First-principles data

Calculations on MgAgSb (magnesium silver antimonide) (P4/nmm) with PET-MAD, harmonic (on a structure that the potential relaxed and DFT didn't) yield a lowest zone-center optical phonon frequency (MLIP, imaginary shown as negative) of 19 cm-1, a MLIP highest zone-center phonon frequency without the non-analytical correction of 240 cm-1, a lowest cell-doubling zone-boundary phonon frequency (MLIP, imaginary modes shown as negative) of 11 cm-1, a most negative phonon frequency (MLIP, 0 if no imaginary modes) of 0 cm-1, a highest phonon wavenumber calculated with a machine-learning force field of 240 cm-1 and an average phonon frequency from a machine-learning interatomic potential of 111 cm-1.

With a learned potential, harmonic, on a structure that the potential relaxed and DFT didn't, we obtain for C1b SnAuMn (element: Mn) a lowest zone-center optical phonon frequency (MLIP, imaginary shown as negative) of 151 cm-1, a MLIP highest zone-center phonon frequency without the non-analytical correction of 166 cm-1, a lowest cell-doubling zone-boundary phonon frequency (MLIP, imaginary modes shown as negative) of 47 cm-1, a most negative phonon frequency (MLIP, 0 if no imaginary modes) of 0 cm-1, a highest phonon wavenumber calculated with a machine-learning force field of 192 cm-1 and an average phonon frequency from a machine-learning interatomic potential of 128 cm-1.

With PET-OMat, harmonic, on a structure that the potential relaxed and DFT didn't, we obtain for Co3OF4 (Imm2) a lowest zone-center optical phonon frequency (MLIP, imaginary shown as negative) of 109 cm-1, a MLIP highest zone-center phonon frequency without the non-analytical correction of 489 cm-1, a lowest cell-doubling zone-boundary phonon frequency (MLIP, imaginary modes shown as negative) of 54 cm-1, a most negative phonon frequency (MLIP, 0 if no imaginary modes) of 0 cm-1, a highest phonon wavenumber calculated with a machine-learning force field of 570 cm-1 and an average phonon frequency from a machine-learning interatomic potential of 265 cm-1.

Calculations on UGdBa2O6 (Fm-3m) with PET-OMat, harmonic (on a structure that the potential relaxed and DFT didn't) yield a lowest zone-center optical phonon frequency (MLIP, imaginary shown as negative) of -138 cm-1, a MLIP highest zone-center phonon frequency without the non-analytical correction of 747 cm-1, a lowest cell-doubling zone-boundary phonon frequency (MLIP, imaginary modes shown as negative) of -122 cm-1, a most negative phonon frequency (MLIP, 0 if no imaginary modes) of -138 cm-1, a highest phonon wavenumber calculated with a machine-learning force field of 747 cm-1 and an octahedral tilt mode frequency (machine-learned potential, negative if imaginary) of -138 cm-1.

With a learned potential, harmonic, on a structure that the potential relaxed and DFT didn't, we obtain for Ba3In3Ge20 (Pm-3n) (element: Ba) a lowest zone-center optical phonon frequency (MLIP, imaginary shown as negative) of 33 cm-1, a MLIP highest zone-center phonon frequency without the non-analytical correction of 250 cm-1, a lowest cell-doubling zone-boundary phonon frequency (MLIP, imaginary modes shown as negative) of 31 cm-1, a most negative phonon frequency (MLIP, 0 if no imaginary modes) of 0 cm-1, a highest phonon wavenumber calculated with a machine-learning force field of 250 cm-1 and an average phonon frequency from a machine-learning interatomic potential of 146 cm-1.

With PET-MAD, harmonic, on a structure that the potential relaxed and DFT didn't, we obtain for BeSbF5 (P1) a lowest zone-center optical phonon frequency (MLIP, imaginary shown as negative) of 40 cm-1, a MLIP highest zone-center phonon frequency without the non-analytical correction of 876 cm-1, a lowest cell-doubling zone-boundary phonon frequency (MLIP, imaginary modes shown as negative) of 19 cm-1 and a highest phonon wavenumber calculated with a machine-learning force field of 928 cm-1.

Calculations on VNb4Rb5O15 (P4) with a learned potential, harmonic, on a structure that the potential relaxed and DFT didn't yield a lowest zone-center optical phonon frequency (MLIP, imaginary shown as negative) of -153 cm-1, a MLIP highest zone-center phonon frequency without the non-analytical correction of 939 cm-1, a lowest cell-doubling zone-boundary phonon frequency (MLIP, imaginary modes shown as negative) of -156 cm-1, a most negative phonon frequency (MLIP, 0 if no imaginary modes) of -156 cm-1 and a highest phonon wavenumber calculated with a machine-learning force field of 975 cm-1.

With PET-MAD, harmonic (on a structure that the potential relaxed and DFT didn't), we obtain for Ga2Be2Li3F13 (P3) a lowest zone-center optical phonon frequency (MLIP, imaginary shown as negative) of 46 cm-1, a MLIP highest zone-center phonon frequency without the non-analytical correction of 979 cm-1, a lowest cell-doubling zone-boundary phonon frequency (MLIP, imaginary modes shown as negative) of -80 cm-1, a most negative phonon frequency (MLIP, 0 if no imaginary modes) of -80 cm-1 and a highest phonon wavenumber calculated with a machine-learning force field of 1007 cm-1.

With a learned potential, harmonic, on a structure that the potential relaxed and DFT didn't, we obtain for La5S8I15 (Cm) a lowest zone-center optical phonon frequency (MLIP, imaginary shown as negative) of 17 cm-1, a MLIP highest zone-center phonon frequency without the non-analytical correction of 484 cm-1, a lowest cell-doubling zone-boundary phonon frequency (MLIP, imaginary modes shown as negative) of 5 cm-1, a most negative phonon frequency (MLIP, 0 if no imaginary modes) of 0 cm-1, a highest phonon wavenumber calculated with a machine-learning force field of 484 cm-1 and an average phonon frequency from a machine-learning interatomic potential of 132 cm-1.

With PET-MAD, harmonic (on a structure that the potential relaxed and DFT didn't), we obtain for Ti2Sc4Na3O8 (R-3m) (element: Ti) a lowest zone-center optical phonon frequency (MLIP, imaginary shown as negative) of 52 cm-1, a MLIP highest zone-center phonon frequency without the non-analytical correction of 619 cm-1, a lowest cell-doubling zone-boundary phonon frequency (MLIP, imaginary modes shown as negative) of 26 cm-1, a most negative phonon frequency (MLIP, 0 if no imaginary modes) of 0 cm-1, a highest phonon wavenumber calculated with a machine-learning force field of 636 cm-1 and an average phonon frequency from a machine-learning interatomic potential of 323 cm-1.

Calculations on Zn4KAs3 (Cmcm) with PET-MAD, harmonic (on a structure that the potential relaxed and DFT didn't) yield a lowest zone-center optical phonon frequency (MLIP, imaginary shown as negative) of 43 cm-1, a MLIP highest zone-center phonon frequency without the non-analytical correction of 235 cm-1, a lowest cell-doubling zone-boundary phonon frequency (MLIP, imaginary modes shown as negative) of 13 cm-1, a most negative phonon frequency (MLIP, 0 if no imaginary modes) of 0 cm-1, a highest phonon wavenumber calculated with a machine-learning force field of 241 cm-1 and an average phonon frequency from a machine-learning interatomic potential of 128 cm-1.

With a learned potential, harmonic, on a structure that the potential relaxed and DFT didn't, we obtain for Sr2MgGe2O7 (P-421m) a lowest zone-center optical phonon frequency (MLIP, imaginary shown as negative) of 67 cm-1, a MLIP highest zone-center phonon frequency without the non-analytical correction of 890 cm-1, a lowest cell-doubling zone-boundary phonon frequency (MLIP, imaginary modes shown as negative) of 43 cm-1, a most negative phonon frequency (MLIP, 0 if no imaginary modes) of 0 cm-1, a highest phonon wavenumber calculated with a machine-learning force field of 901 cm-1 and an average phonon frequency from a machine-learning interatomic potential of 369 cm-1.

With a learned potential, harmonic, on a structure that the potential relaxed and DFT didn't, we obtain for Sc3Au2F15 (P-1) a lowest zone-center optical phonon frequency (MLIP, imaginary shown as negative) of 32 cm-1, a MLIP highest zone-center phonon frequency without the non-analytical correction of 664 cm-1, a lowest cell-doubling zone-boundary phonon frequency (MLIP, imaginary modes shown as negative) of 10 cm-1, a most negative phonon frequency (MLIP, 0 if no imaginary modes) of 0 cm-1, a highest phonon wavenumber calculated with a machine-learning force field of 683 cm-1 and an average phonon frequency from a machine-learning interatomic potential of 288 cm-1.

With PET-MAD, harmonic (on a structure that the potential relaxed and DFT didn't), we obtain for TaB3 (C2/m) a lowest zone-center optical phonon frequency (MLIP, imaginary shown as negative) of 114 cm-1, a MLIP highest zone-center phonon frequency without the non-analytical correction of 930 cm-1, a lowest cell-doubling zone-boundary phonon frequency (MLIP, imaginary modes shown as negative) of 34 cm-1, a most negative phonon frequency (MLIP, 0 if no imaginary modes) of 0 cm-1, a highest phonon wavenumber calculated with a machine-learning force field of 932 cm-1 and an average phonon frequency from a machine-learning interatomic potential of 504 cm-1.

With PET-OMat, harmonic, on a structure that the potential relaxed and DFT didn't, we obtain for LaAcFe2O6 (R-3) a lowest zone-center optical phonon frequency (MLIP, imaginary shown as negative) of -42 cm-1, a MLIP highest zone-center phonon frequency without the non-analytical correction of 672 cm-1, a lowest cell-doubling zone-boundary phonon frequency (MLIP, imaginary modes shown as negative) of 19 cm-1, a most negative phonon frequency (MLIP, 0 if no imaginary modes) of -42 cm-1 and a highest phonon wavenumber calculated with a machine-learning force field of 674 cm-1.

Calculations on PbBa2Cl6 (P-62m) with PET-MAD, harmonic (on a structure that the potential relaxed and DFT didn't) yield a lowest zone-center optical phonon frequency (MLIP, imaginary shown as negative) of 33 cm-1, a MLIP highest zone-center phonon frequency without the non-analytical correction of 231 cm-1, a lowest cell-doubling zone-boundary phonon frequency (MLIP, imaginary modes shown as negative) of 23 cm-1, a most negative phonon frequency (MLIP, 0 if no imaginary modes) of 0 cm-1, a highest phonon wavenumber calculated with a machine-learning force field of 241 cm-1 and an average phonon frequency from a machine-learning interatomic potential of 118 cm-1.

With a learned potential, harmonic, on a structure that the potential relaxed and DFT didn't, we obtain for YRbTe2 (P63/mmc) (element: Rb) a lowest zone-center optical phonon frequency (MLIP, imaginary shown as negative) of 32 cm-1, a MLIP highest zone-center phonon frequency without the non-analytical correction of 201 cm-1, a lowest cell-doubling zone-boundary phonon frequency (MLIP, imaginary modes shown as negative) of 20 cm-1, a most negative phonon frequency (MLIP, 0 if no imaginary modes) of 0 cm-1, a highest phonon wavenumber calculated with a machine-learning force field of 201 cm-1 and an average phonon frequency from a machine-learning interatomic potential of 100 cm-1.

Calculations on GdLiO2 (Pnma) with a learned potential, harmonic, on a structure that the potential relaxed and DFT didn't yield a lowest zone-center optical phonon frequency (MLIP, imaginary shown as negative) of 55 cm-1, a MLIP highest zone-center phonon frequency without the non-analytical correction of 654 cm-1, a lowest cell-doubling zone-boundary phonon frequency (MLIP, imaginary modes shown as negative) of 36 cm-1, a most negative phonon frequency (MLIP, 0 if no imaginary modes) of 0 cm-1, a highest phonon wavenumber calculated with a machine-learning force field of 668 cm-1 and an average phonon frequency from a machine-learning interatomic potential of 326 cm-1.

Calculations on HfK2I6 (I4/m) with PET-MAD, harmonic (on a structure that the potential relaxed and DFT didn't) yield a lowest zone-center optical phonon frequency (MLIP, imaginary shown as negative) of -12 cm-1, a MLIP highest zone-center phonon frequency without the non-analytical correction of 144 cm-1, a lowest cell-doubling zone-boundary phonon frequency (MLIP, imaginary modes shown as negative) of -14 cm-1, a most negative phonon frequency (MLIP, 0 if no imaginary modes) of -14 cm-1 and a highest phonon wavenumber calculated with a machine-learning force field of 172 cm-1.

Calculations on Sr(OH)2·H2O (Pm) with a learned potential, harmonic, on a structure that the potential relaxed and DFT didn't yield a lowest zone-center optical phonon frequency (MLIP, imaginary shown as negative) of 104 cm-1, a MLIP highest zone-center phonon frequency without the non-analytical correction of 3810 cm-1, a lowest cell-doubling zone-boundary phonon frequency (MLIP, imaginary modes shown as negative) of -26 cm-1 and a highest phonon wavenumber calculated with a machine-learning force field of 3814 cm-1.

Calculations on BaSrSnO4 (I4mm) with a learned potential, harmonic, on a structure that the potential relaxed and DFT didn't yield a lowest zone-center optical phonon frequency (MLIP, imaginary shown as negative) of 91 cm-1, a MLIP highest zone-center phonon frequency without the non-analytical correction of 684 cm-1, a lowest cell-doubling zone-boundary phonon frequency (MLIP, imaginary modes shown as negative) of -40 cm-1, a most negative phonon frequency (MLIP, 0 if no imaginary modes) of -40 cm-1 and a highest phonon wavenumber calculated with a machine-learning force field of 786 cm-1.

With PET-OMat, harmonic (on a structure that the potential relaxed and DFT didn't), we obtain for U3K2O9 (P4mm) a lowest zone-center optical phonon frequency (MLIP, imaginary shown as negative) of 49 cm-1, a MLIP highest zone-center phonon frequency without the non-analytical correction of 482 cm-1, a lowest cell-doubling zone-boundary phonon frequency (MLIP, imaginary modes shown as negative) of -42 cm-1, a most negative phonon frequency (MLIP, 0 if no imaginary modes) of -42 cm-1 and a highest phonon wavenumber calculated with a machine-learning force field of 756 cm-1.

With a learned potential, harmonic, on a structure that the potential relaxed and DFT didn't, we obtain for VSn3Sr4O12 (P21) a lowest zone-center optical phonon frequency (MLIP, imaginary shown as negative) of 61 cm-1, a MLIP highest zone-center phonon frequency without the non-analytical correction of 891 cm-1, a lowest cell-doubling zone-boundary phonon frequency (MLIP, imaginary modes shown as negative) of 58 cm-1, a most negative phonon frequency (MLIP, 0 if no imaginary modes) of 0 cm-1, a highest phonon wavenumber calculated with a machine-learning force field of 892 cm-1 and an average phonon frequency from a machine-learning interatomic potential of 328 cm-1.

Calculations on AuCs2I7 (I4/mmm) with PET-MAD, harmonic (on a structure that the potential relaxed and DFT didn't) yield a lowest zone-center optical phonon frequency (MLIP, imaginary shown as negative) of -6 cm-1, a MLIP highest zone-center phonon frequency without the non-analytical correction of 191 cm-1, a lowest cell-doubling zone-boundary phonon frequency (MLIP, imaginary modes shown as negative) of 6 cm-1 and a highest phonon wavenumber calculated with a machine-learning force field of 192 cm-1.

Calculations on AuTlS2 (Pnnm) with a learned potential, harmonic, on a structure that the potential relaxed and DFT didn't yield a lowest zone-center optical phonon frequency (MLIP, imaginary shown as negative) of -18 cm-1, a MLIP highest zone-center phonon frequency without the non-analytical correction of 337 cm-1, a lowest cell-doubling zone-boundary phonon frequency (MLIP, imaginary modes shown as negative) of -10 cm-1, a most negative phonon frequency (MLIP, 0 if no imaginary modes) of -18 cm-1 and a highest phonon wavenumber calculated with a machine-learning force field of 365 cm-1.

Calculations on Ag3AsS4 (silver tetrathioarsenate) (I-42m) (element: Ag) with PET-MAD, harmonic, on a structure that the potential relaxed and DFT didn't yield a lowest zone-center optical phonon frequency (MLIP, imaginary shown as negative) of 19 cm-1, a MLIP highest zone-center phonon frequency without the non-analytical correction of 352 cm-1, a lowest cell-doubling zone-boundary phonon frequency (MLIP, imaginary modes shown as negative) of 14 cm-1, a most negative phonon frequency (MLIP, 0 if no imaginary modes) of 0 cm-1, a highest phonon wavenumber calculated with a machine-learning force field of 379 cm-1 and an average phonon frequency from a machine-learning interatomic potential of 164 cm-1.

With PET-MAD, harmonic (on a structure that the potential relaxed and DFT didn't), we obtain for CoAgS2 (R-3m) a lowest zone-center optical phonon frequency (MLIP, imaginary shown as negative) of 76 cm-1, a MLIP highest zone-center phonon frequency without the non-analytical correction of 410 cm-1, a lowest cell-doubling zone-boundary phonon frequency (MLIP, imaginary modes shown as negative) of 29 cm-1, a most negative phonon frequency (MLIP, 0 if no imaginary modes) of 0 cm-1, a highest phonon wavenumber calculated with a machine-learning force field of 417 cm-1 and an average phonon frequency from a machine-learning interatomic potential of 244 cm-1.

With PET-OMat, harmonic (on a structure that the potential relaxed and DFT didn't), we obtain for Fe(OH)3 (iron trihydroxide) (P63) a lowest zone-center optical phonon frequency (MLIP, imaginary shown as negative) of 165 cm-1, a MLIP highest zone-center phonon frequency without the non-analytical correction of 3422 cm-1, a lowest cell-doubling zone-boundary phonon frequency (MLIP, imaginary modes shown as negative) of 75 cm-1, a most negative phonon frequency (MLIP, 0 if no imaginary modes) of 0 cm-1, a highest phonon wavenumber calculated with a machine-learning force field of 3447 cm-1 and an average phonon frequency from a machine-learning interatomic potential of 903 cm-1.

Calculations on Co2Rb3O5 (Ama2) with a learned potential, harmonic, on a structure that the potential relaxed and DFT didn't yield a lowest zone-center optical phonon frequency (MLIP, imaginary shown as negative) of 25 cm-1, a MLIP highest zone-center phonon frequency without the non-analytical correction of 740 cm-1, a lowest cell-doubling zone-boundary phonon frequency (MLIP, imaginary modes shown as negative) of -13 cm-1, a most negative phonon frequency (MLIP, 0 if no imaginary modes) of -13 cm-1 and a highest phonon wavenumber calculated with a machine-learning force field of 740 cm-1.

With PET-OMat, harmonic (on a structure that the potential relaxed and DFT didn't), we obtain for BiCrO3 (Cmcm) a lowest zone-center optical phonon frequency (MLIP, imaginary shown as negative) of 55 cm-1, a MLIP highest zone-center phonon frequency without the non-analytical correction of 615 cm-1, a lowest cell-doubling zone-boundary phonon frequency (MLIP, imaginary modes shown as negative) of 25 cm-1, a most negative phonon frequency (MLIP, 0 if no imaginary modes) of 0 cm-1, a highest phonon wavenumber calculated with a machine-learning force field of 638 cm-1 and an average phonon frequency from a machine-learning interatomic potential of 314 cm-1.

Calculations on MgSnO6H6 (R3) with PET-MAD, harmonic (on a structure that the potential relaxed and DFT didn't) yield a lowest zone-center optical phonon frequency (MLIP, imaginary shown as negative) of -110 cm-1, a MLIP highest zone-center phonon frequency without the non-analytical correction of 3668 cm-1, a lowest cell-doubling zone-boundary phonon frequency (MLIP, imaginary modes shown as negative) of -50 cm-1, a most negative phonon frequency (MLIP, 0 if no imaginary modes) of -110 cm-1 and a highest phonon wavenumber calculated with a machine-learning force field of 3677 cm-1.

With a learned potential, harmonic, on a structure that the potential relaxed and DFT didn't, we obtain for MnSr4O5 (R-3m) a lowest zone-center optical phonon frequency (MLIP, imaginary shown as negative) of 38 cm-1, a MLIP highest zone-center phonon frequency without the non-analytical correction of 515 cm-1, a lowest cell-doubling zone-boundary phonon frequency (MLIP, imaginary modes shown as negative) of 19 cm-1 and a highest phonon wavenumber calculated with a machine-learning force field of 520 cm-1.